formula; system; method; remark; adsorption-induced change in the spin magnetic moment of the ferromagnetic slab [μB per molecule]
bare (0001)-oriented cobalt surface; ordered monolayer of the thiol C12H23F3S (R-SH → RS* + ½ H2, R = 12,12,12-trifluorododecyl), 4.76 molecules/nm², 1 per cell; BEEF-vdW on rev-vdW-DF2 geometries; "not checked against measurements; uncertain by about 0.2 μB"; -0.5